Simulation summary

| crystal | case | method | remark | result |
|---|---|---|---|---|
| Si(100)-(2×1):H with one H on each dimer atom | etch step F2(g) → 2 F (together on a further Si), with the surface's Si-Si and Si-H parted (the first reaction of F2 near the Si-Si dimer bond of (*Si)2(*SiH)SiF), A = 1.18 nm² per surface cell | HSE06-D3(BJ)//r2SCAN+rVV10 | not checked against measurements | adsorption energy before reaction (negative if bound) -0.05 eV |
| α-cristobalite SiO2(101) with 4.9 single silanols per nm² | etch step (*O)3Si(OCH3) + HCl(g) → (*O)2SiCl(OCH3) + *OH (HCl breaking the Si-O back bond), 1.63 nm² cell | HSE06-D3(BJ)//r2SCAN+rVV10 with a CCSD(T) cluster correction | not checked against measurements | adsorption energy before reaction (negative if bound) -0.35 eV; reaction energy (from the separated reactants to the product) 0.95 eV |
| Si(001)-(2×1) with H on the surrounding sites and one C atom in the nearest non-bonded equivalent top-layer site | reaction SiH2Cl2(g) → SiH2Cl* + Cl* (dissociative adsorption) at the two atoms of one dimer (bare Si and bare Si), lateral cell area of 2.36 nm² | HSE06-D3(BJ)//r2SCAN+rVV10 | not checked against measurements | adsorption energy before reaction (negative if bound) -0.60 eV; reaction energy (from the separated reactants to the product) -2.56 eV |
| Ge(100)-(2×1), with one H on each dimer atom | etch step (*Ge)2GeF2 + HCl(g) → (*Ge)GeClF2 + *GeH (HCl breaking the Ge-Ge back bond; once the site has reacted with 1 HF), 1.28 nm² cell | HSE06-D3(BJ)//r2SCAN+rVV10 | not checked against measurements | adsorption energy before reaction (negative if bound) -0.31 eV; reaction energy (from the separated reactants to the product) -0.14 eV |
| Si(001)-(2×1) with H on the surrounding sites and one Ge atom in the nearest non-bonded equivalent top-layer site | reaction SiHCl3(g) → SiHCl2* + Cl* (dissociative adsorption) at the two atoms of one dimer (bare Si and bare Si), lateral cell area of 2.36 nm² | HSE06-D3(BJ)//r2SCAN+rVV10 | not checked against measurements | adsorption energy before reaction (negative if bound) -0.53 eV; reaction energy (from the separated reactants to the product) -2.64 eV |
| bare monoclinic HfO2(001) | etch step CH3Cl(g) → CH3 (on 1 O) + Cl (on 2 Hf) (CH3Cl breaking its C-Cl bond), 1.06 nm² cell | r2SCAN+rVV10 | not checked against measurements; the surface is metastable, as it has a lower form | adsorption energy before reaction (negative if bound) -0.93 eV; reaction energy (from the separated reactants to the product) -2.10 eV |